Computed values

- Sc3ZrGe2C2 (P3m1), Ti substituting for Sc (site 1 of 3), 1 in 12: HSE D(E) averaged from about 0.4 eV below to about 0.4 eV above EF 0.201 states/eV per atom
- Ni3Co (P63/mmc): r²SCAN D(E) averaged from about 0.4 eV below to about 0.4 eV above EF 1.194 states/eV per atom, DOS spin polarization near EF -77.08 %, G_VRH 85.46 GPa, polycrystalline Young's modulus (Hill) 227.1 GPa, c11 358.6 GPa, c12 181.0 GPa